Simulation summary

Formula & Symmetry & Functional & Average volume per atom [Å3/atom] \\
\hline
orthorhombic PrPt & Pnma & SCAN & 24.1 \\
orthorhombic LaNi & Cmcm & r2SCAN+D3 & 22.1 \\